Calculations on Ag<sub>2</sub>AuSn in P3m1 with PET-OMat-S (machine-learned potential) yield a lowest optical phonon frequency at Γ (imaginary shown as negative) of 38.74 cm-1.
Calculations on C38-type manganese aluminum germanide with LDA yield a magnetic moment per atom of 0.50 Bohr magnetons per atom. Experiment gives MnAlGe (P4/nmm) a saturation moment per atom of 0.567 μB (Cu2Sb type, spontaneous moment).
With PBEsol, we obtain for Ca<sub>2</sub>Fe<sub>2</sub>Pb<sub>2</sub>C in C2/m a density of states N(E) averaged over approximately E<sub>F</sub> ± 0.2 eV of 0.549 states/eV per atom.
With HSE06, we obtain for WPd<sub>6</sub>Au<sub>2</sub> in C2/m a volume per atom of 15.4 Å³/atom.